According to HSE06 with spin–orbit coupling, sample 2 of the interface between amorphous Ti0.33(Si,Ge)0.67 and the underlying Si0.5Ge0.5 with B-for-Ge substitution in the film (site 4, adjacent to 4 Ti and 3 Si) has a segregation energy ΔE_seg vs. bulk of -0.652 eV and a change in electron Schottky barrier height of 0.0315 eV. At the r2SCAN (VASP, relaxed) level, S substituting for Si in plane 3 (site 1, 4 Si neighbors) at the a-Ti0.50Si0.50/Si interface, wide sample 7 shows a segregation energy ΔE_seg vs. bulk of -1.77 eV, a change in electron Schottky barrier height of -0.205 eV and a dopant-induced volume change of -2.69 Å³. According to PET-MAD (a learned potential, unrelaxed), sulfur incorporated interstitially in an amorphous Ti0.62(Si,Ge)0.38 film contacting Si0.5Ge0.5 (site 3 of sample 2, with 1 titanium, 1 germanium and 5 silicon neighbors) has a segregation energy ΔE_seg vs. bulk of 2.35 eV. According to PET-MAD (a learned potential, unrelaxed), As substituting for Si in plane 4 (site 2, 4 Si neighbors) at the a-Ti0.50Si0.50/Si interface, sample 11 has a segregation energy ΔE_seg vs. bulk of 0.0506 eV. At the HSE06 with spin–orbit coupling level, the P impurity occupying Si site 1 in the amorphous Ni0.50Si0.50 contact film on Si (sample 3, neighbouring atoms: 1 Ni and 3 Si) shows a segregation energy ΔE_seg vs. bulk of -1.07 eV and a change in electron Schottky barrier height of -0.114 eV. According to HSE06 with spin–orbit coupling, B substituting for Si in plane 5 (site 1, 4 Si neighbors) at the a-Ti0.50Si0.50/Si interface, sample 10 has a segregation energy ΔE_seg vs. bulk of -0.657 eV and a change in electron Schottky barrier height of 1.28 eV. According to PET-MAD (a learned potential, unrelaxed), an amorphous Ti0.33(Si,Ge)0.67 contact to Si0.5Ge0.5 with In substituting for Si in the film (site 1 of sample 4, neighbours: 3 Ti, 3 Ge) has a segregation energy ΔE_seg vs. bulk of -0.0969 eV. According to r2SCAN (VASP, relaxed), Ga substituting for Si in plane 3 (site 1, 4 Si neighbors) at the a-Ti0.50Si0.50/Si interface, sample 7 has a segregation energy ΔE_seg vs. bulk of -0.808 eV, a change in electron Schottky barrier height of 0.419 eV and a dopant-induced volume change of 1.32 Å³. According to HSE06 with spin–orbit coupling, In substituting for Si in plane 3 (site 1, 4 Si neighbors) at the a-Ti0.50Si0.50/Si interface, sample 3 has a segregation energy ΔE_seg vs. bulk of -1.47 eV and a change in electron Schottky barrier height of 0.325 eV. According to r2SCAN (VASP, relaxed, spin orbit: False), interstitial Sn in the amorphous film of an a-Ti0.50Si0.50/Si contact (site 2, 2 Ti and 7 Si neighbors, sample 25) has a segregation energy ΔE_seg vs. bulk of 0.401 eV, a change in electron Schottky barrier height of 0.0835 eV and a dopant-induced volume change of 13.9 Å³. According to r2SCAN (VASP, relaxed), Ga for Si in plane 1 (site 1, with 2 Ti, 2 Ge and 1 Si as neighbours) at a contact of amorphous Ti0.50(Si,Ge)0.50 on Si0.5Ge0.5, sample 10 has a segregation energy ΔE_seg vs. bulk of -0.724 eV, a change in electron Schottky barrier height of 0.0291 eV and a dopant-induced volume change of -0.909 Å³. At the PET-MAD (a learned potential, unrelaxed) level, As_Si in the film at the a-Ti0.50(Si,Ge)0.50/Si0.5Ge0.5 interface (sample 11, site 2, coordination: 2 Ge, 2 Si) shows a segregation energy ΔE_seg vs. bulk of -0.436 eV.